We ran r²SCAN on tungsten interstitial in amorphous HfAl2O5 (charge +4, mean over cells) (remark: a learned potential made the glass; a saddle is unconfirmed) and found that its Q_Bader(W) at the saddle point of the migration path is 2.24 e, its transition-state total magnetic moment for migration is 0.0 μ_B, its nearest-neighbor distance of W at the transition state of migration is 1.83 Å and its saddle-point strain energy of the amorphous network during migration is 16.02 eV.
When a C atom (bonded to 2 H, N and C; one of 6 alike) of intact adsorbed Ta(NtBu)(NEt2)3 on clean Si(100)-p(2×2) with buckled dimers (coverage 0.42 per nm²) is calculated with r2SCAN+rVV10 (remark: at best metastable, as a reacted form is lower), the r(C-H) is 1.09 Å, the r(C-N) is 1.50 Å, the carbon–carbon bond length is 1.52 Å and the z − z(top heavy atom of the adsorbate-free surface) is 2.1 Å.